DFT results

* orthorhombic CdCu2O3 (Pmmn): r2SCAN volume 11.8 Å3/atom